(0001) Sr2PtGa surface in R3m, #160 by RPA, on RPBE's structures -> CO adsorption energy (RPA) -0.32 eV
(111) TiPt2Cu surface in P4/mmm, #123, sites: 1 by RPA, on RPBE's structures -> CO adsorption energy (RPA) -0.88 eV
(100) PdSe surface in P42/m, #84, sites: 1 by RPA, on RPBE's structures -> CO adsorption energy (RPA) -0.91 eV
(001) BaPdGe2 surface in Pmmn, #59 by RPA, on RPBE's structures -> CO adsorption energy (RPA) -0.25 eV